Simulation summary

1. Fm-3m Mg2Sn(111)/P63/mmc MoTe2(0001) stack: r2SCAN+rVV10 work of separation 0.423 J/m2, d_min (film–substrate) 2.98 angstrom, interfacial dipole energy -0.835 eV
2. Pnma GeS(100) on R-3m CdCN2(01-12), fit 2: r2SCAN+rVV10 with HSE06 band edges valence band offset of the film with respect to the substrate 0.670 eV, conduction band offset of the film with respect to the substrate -1.24 eV
3. R-3m KLuS2(10-14)/P63/mmc MoTe2(0001) stack: r2SCAN+rVV10 work of separation 0.309 J/m2, d_min (film–substrate) 3.53 angstrom, interfacial dipole energy -0.197 eV
4. C2/m BaBiO3(001) on I41/amd GdVO4(110): r2SCAN+rVV10 with HSE06 band edges (remark: 4f levels left out) valence band offset of the film with respect to the substrate 2.99 eV, conduction band offset of the film with respect to the substrate -0.877 eV